Calculations on the aqueous conversion of [Ce(C2H6O7P2)(H2O)7]²⁺ (tricapped trigonal prismatic, singlet, ligand bound by 2 phosphoryl O, protonated at alcohol O and phosphoryl O ×2) to [Ce(C2H7O7P2)(OH)(H2O)5]²⁺ (square antiprismatic, singlet, ligand bound by 2 phosphoryl O, protonated at alcohol O and phosphoryl O ×3) (balanced by liquid water; ligand, in any protonation state: 1-hydroxyethane-1,1-diphosphonate) with PBE0-D3(BJ)/SMD//B3LYP-D4 with no outer waters (remark: not checked against measurements) yield a standard Gibbs free energy change at 25 °C of 1.7 kJ mol⁻¹.

With BEEF-vdW on rescaled rev-vdW-DF2 geometries, we obtain for substitutional Sb at the Ni site 4.0 Å below the Ni/Si-terminated NiSi(111) surface (axes b < a < c) (remark: the same calculation in rev-vdW-DF2 missed its lab check on pure metals; metastable, as a structure with a displaced host atom lies over 1 eV lower) an energy to replace one nickel atom with antimony, referred to gaseous SbH3 less 3/2 H2 and to ferromagnetic solid nickel of 2.84 eV.

With transition-state theory on HSE06-D3(BJ)//r2SCAN+rVV10, we obtain for MoCl5 adsorbed on a full inhibitor layer of (dimethylamino)trimethylsilane (bound by SiMe3(NMe2) + H* → SiC3H9* + C2H7N; 2.7 per nm²) on amorphous WO3 slab with a surface OH density of 4.1 per nm², modeling the native oxide on tungsten (1.46 nm² cell, gas at 10 Pa) (remark: not checked against measurements; one patch of a glass that a learned potential made; with estimated vibrations) a log₁₀ of the equilibrium fractional surface coverage of the undissociated molecule at 400 °C, reactions excluded of -8.8.

With DD-PBE0, we obtain for amorphous indium gallium oxide (1:1 In:Ga) with one O replaced by N (at an O site originally bonded to Ga at 1.82 Å, Ga at 2.01 Å, In at 2.16 Å, In at 2.20 Å, Fermi level at the conduction band minimum, against ½N2 and ½O2) (remark: a learned potential made the glass; not checked against measurements, and a related check on crystals missed; one site in one model) a ΔE_f (charge +1) of 4.80 eV.

With TASK on r2SCAN geometries, we obtain for GaAs (F-43m) with C replacing 1.56% of the As atoms (3.4×10²⁰ cm⁻³) (periodic array of neutral dopants, at the undoped r2SCAN lattice, no spin-orbit coupling) (remark: not checked against measurements) an ε_v − ε_F for the undoped host with a jellium background at matched hole concentration of 0.151 eV.

With optB88-vdW//rev-vdW-DF2, we obtain for the reaction AlCl4* → AlCl3* + Cl* on Al/Ni-terminated NiAl(110) (remark: the same calculation in rev-vdW-DF2 missed its lab check) an activation barrier relative to the adsorbed reactant of 0.84 eV.

With DFT-r2SCAN, we obtain for an O atom (bonded to 1 In, 1 Ga and 1 Zn; 3.69 Å from the defect) at an O vacancy (charge 0; the missing O was bonded to 3 In; nearest metals In at 1.3 Å, In at 1.9 Å, In at 2.6 Å, In at 3.6 Å and Zn at 3.8 Å) in In-Ga-Zn oxide (amorphous, 3:1:2 metal atomic ratio) (remark: such values missed their lab check; a learned potential made the glass) a C_Q (e²qQ/h) of ¹⁷O of -4.49 MHz and an asymmetry parameter of the nuclear quadrupole interaction of 0.53.

With r2SCAN+rVV10//rev-vdW-DF2, we obtain for the reaction PF2O* → PF2* + O* on Pt(111) (remark: not checked against measurements) a reaction energy for separately adsorbed reactants and products of 0.73 eV.

With r2SCAN+rVV10, we obtain for wurtzite-type GaN with indium substituted on 16.7% of the cation sites ((0001) film at +1% biaxial strain, one quasi-random Ga40In8N48 cell, single domain) (remark: not checked against measurements) an elastic constant C11 of 316 GPa, an elastic constant C12 of 118 GPa, an elastic constant C13 of 96 GPa, an elastic constant C33 of 342 GPa and an elastic constant C44 of 88 GPa.

Calculations on interstitial Fe in alpha-quartz SiO2 (P3221) (net spin 4 μB at charge 0 and 3 μB at charge -1) with DFT-r2SCAN (remark: the spin is unsure; this method missed its lab check) yield an E(0/-) - E_VBM of 5.49 eV and an E_CBM - E(0/-) of 1.12 eV.

With r2SCAN-D4/SMD//B3LYP-D4, we obtain for the Si–Br bond-breaking reaction in the aqueous acid hydrolysis of SiH3-Br by H3O⁺ (3 further explicit waters, etchant at 1 mol/L, associative path) (remark: this method missed its lab check; the change with temperature is unreliable; rough, as its top isn't a saddle; probably too high, as the hydronium must stay beside the bond) a common logarithm of the transition-state theory (TST) rate per bond per second in 1 molar etchant at 80 °C of 3.6 and a common logarithm of the transition-state theory (TST) rate per bond per second in 1 molar etchant at 160 °C of 4.0.

Calculations on InP (F-43m, no. 216) (under a constant hydrostatic pressure of 8 GPa, in tension along [100], other stresses relaxed, stress and strain counted from the hydrostatic state) with DFT-r2SCAN (remark: past the first instability in r2SCAN) yield an effective elastic modulus of the slowest sound wave at tensile strain ε = 20% of -0.9 GPa and an effective elastic modulus of the slowest sound wave at tensile strain ε = 30% of -6.1 GPa.

Calculations on the reaction C3H4F3S* → C3H3F3 + S* + H* at a full inhibitor layer of CF3C2H4SH (bound by CF3C2H4SH + NH2* → C3H4SF3* + NH3; 3.4 per nm²) on amorphous Si3N4 with 4.3 NH2 and 4.3 NH per nm² (1.16 nm² cell) with transition-state theory on r2SCAN+rVV10 (remark: this method missed its lab check on layers' densities and losses; its edge-sharing tetrahedra may be unusually reactive; one patch of a glass that a learned potential made; the slab has a lower form) yield a decadic logarithm of the rate constant for release of the gaseous product from the surface in s⁻¹ at 250 °C of 12.3.

Calculations on tricarbonyl(trimethylenemethane)ruthenium adsorbed on a full inhibitor layer of acetic acid (bound by AcOH → C2H3O2* + ½ H2; 7.6 per nm²), less one molecule per cell, on Ru (0001), bare (1.57 nm² cell, gas at 10 Pa) with transition-state theory on optB88-vdW//r2SCAN+rVV10 (remark: not checked against measurements; the inhibitors move aside, over an unknown barrier; with estimated vibrations) yield a log₁₀ of the equilibrium fractional surface coverage of the undissociated molecule at 250 °C, reactions excluded of -8.8.

With DFT-r2SCAN, we obtain for As_{O} in β-Ga2O3 (C2/m, no. 12) (threefold (two tetrahedral Ga neighbors) O site, charge -1, As relaxed off the site) an off-center displacement of As of 0.63 Å.

With HSE06 (partly with r2SCAN force constants) + T-matrix and Boltzmann transport, we obtain for H_{C} in 3C-SiC (F-43m, no. 216) (charge +1, H relaxed off the site, like an interstitial beside a vacancy, no free-carrier scattering, 1e20 defects/cm³) (remark: the same calculation in r2SCAN missed its lab check on dopants that give free carriers; the defect's scattering is probably a little low; from a small supercell, whose images affect the defect strongly) a ⟨τ_ph-def⁻¹⟩ at 2 THz (IFC perturbation only) of 1.9 ns⁻¹, a ⟨τ_ph-def⁻¹⟩ at 3 THz (IFC perturbation only) of 25 ns⁻¹, a ⟨τ_ph-def⁻¹⟩ at 4 THz (IFC perturbation only) of 290 ns⁻¹, a ⟨τ_ph-def⁻¹⟩ at 6 THz (IFC perturbation only) of 220 ns⁻¹, a ⟨τ_ph-def⁻¹⟩ at 8 THz (IFC perturbation only) of 160 ns⁻¹ and a ⟨τ_ph-def⁻¹⟩ at 12 THz (IFC perturbation only) of 110 ns⁻¹.